DFT results

DFT-HSE06 run on 4H-SiC (P63mc), Fe on Si's site, 4H polytype, charge +1, spin 3/2, on the hexagonal site of Si, about C3v symmetry, nucleus: Si with 4 C at 1.87 to 1.91 Å, 3.09 Å from the atom with the most spin, mean of 6 alike (remark: the ground state is unsure; the isotropic part lacks core polarization) finished: weakest principal silicon-29 hyperfine coupling = -8.92 MHz, ²⁹Si A-tensor principal component of second-largest magnitude = -9.54 MHz, ²⁹Si HF tensor principal value Aii (largest in magnitude) = -11.2 MHz
DFT-HSE06 run on diamond cubic Si (Fd-3m), interstitial Sc, charge +1, spin 1, about C3v symmetry, nucleus: Si with 4 Si at 2.35 to 2.36 Å, 5.97 Å from the atom with the most spin, mean of 3 alike (remark: the ground state is unsure; the isotropic part lacks core polarization) finished: weakest principal silicon-29 hyperfine coupling = -8.56 MHz, ²⁹Si A-tensor principal component of second-largest magnitude = -8.69 MHz, ²⁹Si HF tensor principal value Aii (largest in magnitude) = -9.16 MHz
DFT-HSE06 run on beta-silicon nitride, (V_N–V_Si) defect complex, charge 0, spin 1/2, on the N site with 3 Si at a mean 1.73 Å, about Cs symmetry, nucleus: Si with 4 N at 1.73 to 1.74 Å, 4.04 Å from the atom with the most spin, mean of 2 alike (remark: the isotropic part lacks core polarization) finished: weakest principal silicon-29 hyperfine coupling = -1.22 MHz, ²⁹Si A-tensor principal component of second-largest magnitude = -1.49 MHz, ²⁹Si HF tensor principal value Aii (largest in magnitude) = -2.97 MHz
DFT-HSE06 run on alpha-quartz silica (P3221, No. 154), (C_Si–V_O) defect complex, charge -1, spin 1/2, about C1 symmetry, nucleus: Si with 3 O at 1.61 to 1.65 Å and 1 C at 1.87 Å, 1.87 Å from the atom with the most spin (remark: the isotropic part lacks core polarization) finished: weakest principal silicon-29 hyperfine coupling = 55.8 MHz, ²⁹Si A-tensor principal component of second-largest magnitude = 69.9 MHz, ²⁹Si HF tensor principal value Aii (largest in magnitude) = 75.2 MHz